compound; space group; case; functional; remark; top optical phonon [cm⁻¹]
lead zinc telluride PbZnTe2; R3m; (0001) biaxial strain, ε = -2%; r²SCAN+D3(BJ); without LO-TO splitting; 219